Computed values

- monoclinic Ba5 Pt5 Zn2 [C2/m]: r²SCAN Ba 5p electron count per atom (filled states) 6.0, band center ε_5p − E_F of occupied Ba states -13.71 eV, Pt 5d electron count per atom (filled states) 9.5, band center ε_5d − E_F of occupied Pt states -2.65 eV, Zn 3d electron count per atom (filled states) 10, band center ε_3d − E_F of occupied Zn states -7.41 eV
- K3BiF6 [P21/c]: r²SCAN F 2p electron count per atom (filled states) 5.7, centroid of the occupied F 2p PDOS (E_VBM = 0) -2.45 eV
- Y6RhSe5 [C2/m]: r²SCAN Y 4d electron count per atom (filled states) 2.1, Rh 4d electron count per atom (filled states) 8.3, band center ε_4d − E_F of occupied Rh states -2.68 eV, Se 4p electron count per atom (filled states) 4.7, band center ε_4p − E_F of occupied Se states -4.71 eV
- La8RuIn3 [P63mc]: r²SCAN In 5s electron count per atom (filled states) 1.2, band center ε_5s − E_F of occupied In states -5.33 eV, In 5p electron count per atom (filled states) 2.2, band center ε_5p − E_F of occupied In states -1.30 eV
- tetragonal Au1 Cu1 P1 Sr1 [P4/nmm]: r²SCAN Cu 3d electron count per atom (filled states) 9.7, band center ε_3d − E_F of occupied Cu states -3.09 eV, Au 5d electron count per atom (filled states) 9.8, band center ε_5d − E_F of occupied Au states -4.31 eV, P 3p electron count per atom (filled states) 4.5, band center ε_3p − E_F of occupied P states -2.94 eV
- orthorhombic Cr2 Mg3 O8 [C2221]: r2SCAN+U Cr 3d electron count per atom (filled states) 3.9, centroid of the occupied Cr 3d PDOS (E_VBM = 0) -4.80 eV, O 2p electron count per atom (filled states) 5.0, centroid of the occupied O 2p PDOS (E_VBM = 0) -4.01 eV
- tetragonal Ca1 Sn1 Sr1 [P4/nmm]: r²SCAN Sn 5s electron count per atom (filled states) 1.7, centroid of the occupied Sn 5s PDOS (E_VBM = 0) -6.42 eV, Sn 5p electron count per atom (filled states) 4.5, centroid of the occupied Sn 5p PDOS (E_VBM = 0) -0.93 eV
- C16H12N2S [P-1]: r2SCAN+rVV10 S 3p electron count per atom (filled states) 3.9, centroid of the occupied S 3p PDOS (E_VBM = 0) -3.37 eV